We ran r²SCAN+rVV10 on trigonal SnNiAuIn (P3m1, #156) and found that its atomic volume is 19 Å³ per atom.
We ran HSE06 on hexagonal InScS2 (P63/mmc, #194) and found that its atomic volume is 23 Å³ per atom.